Simulation summary

Y2CI2 (P-3m1) by r²SCAN+rVV10 → density-of-states mass of the electrons 1.75 mₑ, electron mass in the lightest direction 0.36 mₑ, electron mass in the heaviest direction 3.20 mₑ, electrons' distance to the next band at their edge 3.35 eV, density-of-states mass of the holes 1.53 mₑ, hole mass in the lightest direction 0.59 mₑ
HgSi2O4 (F-43m) by r²SCAN → density-of-states mass of the electrons 1.85 mₑ, electron mass in the lightest direction 0.73 mₑ, electron mass in the heaviest direction 0.73 mₑ, electrons' distance to the next band at their edge 2.08 eV, density-of-states mass of the holes 11.41 mₑ, hole mass in the lightest direction 2.41 mₑ
Tl4GeO4 (I41/a) by r²SCAN → density-of-states mass of the electrons 0.76 mₑ, electron mass in the lightest direction 0.47 mₑ, electron mass in the heaviest direction 0.49 mₑ, electrons' distance to the next band at their edge 0.07 eV, density-of-states mass of the holes 1.99 mₑ, hole mass in the lightest direction 1.22 mₑ
CsSbO2 (C2/c) by r²SCAN+rVV10 → density-of-states mass of the electrons 2.10 mₑ, electron mass in the lightest direction 0.95 mₑ, electron mass in the heaviest direction 2.27 mₑ, electrons' distance to the next band at their edge 1.09 eV, density-of-states mass of the holes 9.88 mₑ, hole mass in the lightest direction 1.39 mₑ
Cs2GaSbCl6 (Fm-3m) by r²SCAN+rVV10 → density-of-states mass of the electrons 0.98 mₑ, electron mass in the lightest direction 0.35 mₑ, electron mass in the heaviest direction 0.35 mₑ, electrons' distance to the next band at their edge 0.00 eV, density-of-states mass of the holes 0.06 mₑ, hole mass in the lightest direction 0.07 mₑ
LiNb2O4H (R-3m) by r²SCAN → density-of-states mass of the electrons 5.22 mₑ, electron mass in the lightest direction 1.44 mₑ, electron mass in the heaviest direction 1.98 mₑ, electrons' distance to the next band at their edge 0.47 eV, density-of-states mass of the holes 0.75 mₑ, hole mass in the lightest direction 0.56 mₑ
Ag2MgGeSe4 (I-42m) by r²SCAN → density-of-states mass of the electrons 0.129 mₑ, electron mass in the lightest direction 0.128 mₑ, electron mass in the heaviest direction 0.169 mₑ, electrons' distance to the next band at their edge 2.10 eV, density-of-states mass of the holes 1.80 mₑ, hole mass in the lightest direction 0.852 mₑ
InTeBr (P21/c) by r²SCAN+rVV10 → density-of-states mass of the electrons 1.35 mₑ, electron mass in the lightest direction 0.45 mₑ, electron mass in the heaviest direction 2.16 mₑ, electrons' distance to the next band at their edge 0.07 eV, density-of-states mass of the holes 1.02 mₑ, hole mass in the lightest direction 0.36 mₑ
Sr2PbWO6 (P21/c) by r²SCAN → density-of-states mass of the electrons 0.60 mₑ, electron mass in the lightest direction 0.42 mₑ, electron mass in the heaviest direction 0.92 mₑ, electrons' distance to the next band at their edge 0.31 eV, density-of-states mass of the holes 1.36 mₑ, hole mass in the lightest direction 0.55 mₑ
NaLiHgS2 (P3m1) by r²SCAN → density-of-states mass of the electrons 0.16 mₑ, electron mass in the lightest direction 0.16 mₑ, electron mass in the heaviest direction 0.20 mₑ, electrons' distance to the next band at their edge 3.78 eV, density-of-states mass of the holes 2.63 mₑ, hole mass in the lightest direction 1.46 mₑ
CaLa2O3Te (C2/m) by r²SCAN → density-of-states mass of the electrons 3.08 mₑ, electron mass in the lightest direction 1.15 mₑ, electron mass in the heaviest direction 4.15 mₑ, electrons' distance to the next band at their edge 0.60 eV, density-of-states mass of the holes 2.06 mₑ, hole mass in the lightest direction 0.20 mₑ
Rb2SnTe5 (I4/mcm) by r²SCAN+rVV10 → density-of-states mass of the electrons 0.53 mₑ, electron mass in the lightest direction 0.42 mₑ, electron mass in the heaviest direction 0.46 mₑ, electrons' distance to the next band at their edge 0.26 eV, density-of-states mass of the holes 1.14 mₑ, hole mass in the lightest direction 0.43 mₑ